Simulation summary

Bi1 Mn2 Rh2 Sb1 in #115 was studied in AM05 (remark: doubtful: it includes the strain energy of another functional's geometry), where its ΔE_mix vs. F-43m MnRhSb and F-43m MnRhBi equals 2.280 meV/atom.